We ran optB88-vdW//rev-vdW-DF2 on the reaction MoOF4* → MoOF3* + F* on Mo(110) precovered with 14.3 Al per nm² (1.12 nm² cell) (remark: the same calculation in rev-vdW-DF2 missed its lab check on clean surfaces' barriers) and found that its energy of the activated complex relative to the reactant in the gas phase is -3.28 eV and its difference in gas-referenced transition-state energy between the covered and clean surfaces (covered − clean) is 0.25 eV.
We ran r2SCAN+rVV10//rev-vdW-DF2 on the dissociation of adsorbed RhF6 into adsorbed RhF5 and F on CO-precovered Rh(111) (7.9 CO per nm²) (1.01 nm² cell) (remark: the same calculation in rev-vdW-DF2 missed its lab check on clean surfaces' barriers; the energy of spin polarization is rev-vdW-DF2's; any barrier to entering the layer is left out; the slab's lower magnetic state isn't used) and found that its energy of the activated complex relative to the reactant in the gas phase is -3.15 eV.